Simulation summary

Crystal; Space group; System; Theory; Ionization energy [eV]
AlO6Sb3; P21; (001)-oriented surface; r2SCAN+rVV10; 5.53